| compound | space group | system | functional | remark | substitution energy [eV] |
|---|---|---|---|---|---|
| orthorhombic SrCuO2 | - | fluorine dopant on an oxygen site (3-fold site), substituted fraction x = 1/16 | r²SCAN | - | -0.8 |
| Hf2ZrC2N | No. 156 | niobium dopant on a hafnium site (next to 3 C and 3 N), substituted fraction x = 1/8 | HSE06 | - | 1.3 |
| Zr5Pb3Sb | No. 193 | indium dopant on a lead site, substituted fraction x = 1/12 | mBEEF | doubtful: it includes the strain energy of another functional's geometry | 0.1 |
| Ba2Ag4Zn3Ga | No. 21 | lithium dopant on a silver site (site 1 of 3), substituted fraction x = 1/12 | r²SCAN | - | 0.2 |
| β-HgS | - | rhenium dopant on a mercury site, substituted fraction x = 1/16 | PET-OMat-S (machine-learned potential) | - | 1.8 |
| CaMnIn4S8 | No. 160 | gallium dopant on an indium site (4-fold site), substituted fraction x = 1/8 | SevenNet-l3i5 (machine-learned potential) | not the ground state | 0.3 |
| SrPdP | I41md | Cl substituting for P, 1 in 10 | r²SCAN | - | -0.7 |
| Ru5Pt | No. 189 | copper dopant on a ruthenium site (next to 3 Pt and 9 Ru), substituted fraction x = 1/30 | SevenNet-l3i5 (machine-learned potential) | - | 0.7 |
| Chevrel-phase Mo3S4 | - | boron dopant on a sulfur site (4-fold site), substituted fraction x = 1/16 | PBEsol | - | 3.5 |
| Zr6GaBi | No. 200 | scandium dopant on a zirconium site, substituted fraction x = 1/24 | BEEF-vdW | doubtful: it includes the strain energy of another functional's geometry | -0.1 |
| Ta5Rh | P4/mmm | Nb substituting for Ta (site 2 of 3), 1 in 20 | r²SCAN | - | 0.1 |
| BeCd4Te5 | I-4 | Au substituting for Cd, 1 in 12 | mBEEF | doubtful: it includes the strain energy of another functional's geometry | 1.4 |
| La2MoO6 | No. 142 | platinum dopant on a molybdenum site, substituted fraction x = 1/4 | r²SCAN | - | 9.8 |
| RbTlBr3 | No. 148 | mercury dopant on a thallium site (site 1 of 2), substituted fraction x = 1/6 | r²SCAN+D3(BJ)-ATM | doubtful | 1.0 |
| HfTiInAl | P4mm | Nb substituting for Hf, 1 in 8 | HSE06 | - | -0.1 |
| HfTi3C2As2 | P3m1 | Ta substituting for Ti (site 1 of 3), 1 in 12 | PET-OMat-S (machine-learned potential) | - | 0.3 |
| Sn3Si5C3Ge5 | No. 6 | bismuth dopant on a germanium site (site 1 of 5), substituted fraction x = 1/10 | HSE06 | - | 2.0 |
| Pd6NiCu | No. 123 | iridium dopant on a nickel site, substituted fraction x = 1/4 | PET-OMat-S (machine-learned potential) | - | 0.4 |
| Pd3Ag | No. 65 | zinc dopant on a palladium site (next to 4 Ag and 8 Pd), substituted fraction x = 1/27 | r²SCAN+D3(BJ) | - | -1.2 |
| Hf3SnS8 | No. 10 | vanadium dopant on a hafnium site (site 1 of 2), substituted fraction x = 1/6 | r²SCAN+D3(BJ) | - | 2.8 |
| Mg5YPt | No. 63 | zinc dopant on a platinum site, substituted fraction x = 1/6 | HSE06 | - | 2.4 |
| Y3Zr2N4 | No. 164 | tin dopant on a zirconium site, substituted fraction x = 1/8 | MACE-MPA-0 (machine-learned potential) | - | 5.6 |
| Ta5Si3 | No. 69 | aluminum dopant on a silicon site (10-fold site), substituted fraction x = 1/12 | PET-OMAD-S (machine-learned potential) | - | 1.0 |
| Ba2IrO4 | No. 139 | cadmium dopant on an iridium site, substituted fraction x = 1/5 | PBEsol | - | -1.4 |
| InGa5P3As3 | No. 25 | tin dopant on an arsenic site (site 1 of 2), substituted fraction x = 1/6 | BEEF-vdW | - | 1.5 |
| Ruddlesden–Popper Sr3Ti2O7 | - | phosphorus dopant on an oxygen site (site 1 of 3), substituted fraction x = 1/28 | MACE-MPA-0 (machine-learned potential) | doubtful | 7.0 |
| Pt3Al | No. 140 | chromium dopant on an aluminum site, substituted fraction x = 1/8 | PET-OMat-S (machine-learned potential) | - | 2.1 |
| Cd3HgTe4 | I-42m | Bi substituting for Cd (site 2 of 2), 1 in 15 | LDA | doubtful: it includes the strain energy of another functional's geometry | 1.7 |
| FeNbGe2 | No. 129 | titanium dopant on a niobium site, substituted fraction x = 1/8 | PBEsol | - | -0.4 |
| AgAuGa2Se4 | No. 82 | silicon dopant on a gallium site (site 1 of 2), substituted fraction x = 1/10 | r²SCAN | - | 1.7 |
| Hf5Si4 | P41212 | Sb substituting for Si (site 1 of 2), 1 in 16 | PBEsol | - | 1.2 |
| MgHg2Zn5S8 | No. 156 | antimony dopant on a zinc site (site 4 of 5), substituted fraction x = 1/15 | TM | doubtful: it includes the strain energy of another functional's geometry | 2.9 |